## Mn3AuN (#115)
PBEsol results
remark: doubtful: the average over energy may be far from the value at the Fermi level itself, and can even change the other way
average DOS within approximately ±0.4 eV of the Fermi level: 0.906 states/eV per atom